Ge dangling bond (backed by three O) with As in place of the Ge near the interface of GeO2 on Ge(001), 3.6 Å into the amorphous GeO2 from interface 2 / HISS (remark: one site in one model; shallow levels aren't counted) / stable charge q for E_V ≤ E_F ≤ E_C of Ge: 0.00 e